Computed values

crystal & space group & system & lab value & method & calculated energy band gap [eV] \\
\hline
orthorhombic S & No. 63 & at 8 GPa & S (orthorhombic, Fddd) at ambient pressure: band gap 2.6 eV & TPSSh & 0.94 \\